With r2SCAN with half a core hole, we obtain for an O atom (of a hydroxyl; neighbours Zn at 2.00 Å (which has 4 O), In at 2.17 Å (5 O); H at 0.970 Å; 0.97 Å from the defect) at interstitial H (charge +1; as a hydroxyl; nearest metals Zn at 2.4 Å, Ga at 2.5 Å, In at 2.8 Å, In at 2.9 Å and Zn at 2.9 Å) in InGaZnO₄ (amorphous) (1 eV smearing, energy calibration from the experimental ZnO peak position) (remark: not checked against measurements; a learned potential made the glass; includes a lasting rearrangement of the glass) an absolute height of the 1st of 2 peaks in the oxygen K-edge absorption spectrum of 1.49 Mb and an O K-edge XAS intensity at the top of peak 2 of 2 (as a cross section) of 0.56 Mb.